A Cd atom occupying an Al lattice site (Cd_Al) in ordered Ga0.25Al0.75P (P-43m) (alloy with ordered site occupancies) was studied in DD-RSH-CAM, where its distance from the Cd atom to its nearest neighbour, P (charge 0) equals 2.49 Å, its displacement of the Cd atom from the lattice site (charge 0) equals 0.09 Å, its distance from the Cd atom to its nearest neighbour, P (charge -1) equals 2.52 Å and its displacement of the Cd atom from the lattice site (charge -1) equals 0.01 Å.